hydroxylated bixbyite Y2O3(111) surface with a bridging OH density of 3.1 nm⁻², reaction O-H* + ZnEt2 → O-ZnEt* + C2H6 (first ligand exchange), periodic surface cell, 1.94 nm² by rev-vdW-DF2//r²SCAN+rVV10 (remark: r2SCAN+rVV10 missed its lab check on barriers) → surface reaction barrier from the adsorbed reactant, E_act 0.93 eV, ETS relative to separated reactants -0.10 eV, reverse barrier from the adsorbed products 1.13 eV, overall reaction barrier, maximum energy rise from any state to a subsequent state, including product desorption 0.93 eV
diffusion of the interstitial H along the coincidence interface of RuAl(110) with Si-terminated 3C-SiC(111), matched at 13:20 surface cells, rotated by 16.1°, SiC strained by 0.8% and -1.3% by PBEsol (remark: the same calculation in r2SCAN missed its lab check; an idealized interface) → point-defect segregation energy from bulk RuAl (negative if exothermic) -0.71 eV
AlN, substitutional Ag on the Al site, total spin moment of 2 μB in the 0 charge state and 1 μB in the -1 charge state by HSE06 (remark: such values missed their lab check) → lattice relaxation energy in charge state 0, starting from the relaxed structure of charge state -1 0.50 eV, Huang–Rhys S of the final charge state 0 after a vertical transition at the geometry of charge state -1 7.8, effective vibrational quantum ħΩ at charge 0 along the generalized coordinate Q between charge states 0 and -1 50 meV, lattice relaxation energy in charge state -1, starting from the relaxed structure of charge state 0 0.53 eV, Huang–Rhys S of the final charge state -1 after a vertical transition at the geometry of charge state 0 8.0, effective vibrational quantum ħΩ at charge -1 along the generalized coordinate Q between charge states 0 and -1 52 meV
hydroxylated (101) face of α-cristobalite SiO2 with 4.9 OH nm⁻² present as single silanols, band of the Si-O stretch of OH bonded to Si (2 modes per cell) at the reacting site before the step O-Ru(C5H5)* + H2O + H2O → O-Ru(OH)* + CpH + H2O (earlier: RuCp2 binds at O-H and loses Cp as CpH), supercell cross-section 1.6 nm² by rev-vdW-DF2 (remark: such values missed their lab check in r2SCAN+rVV10) → intensity-weighted band centre (harmonic) 887 cm⁻¹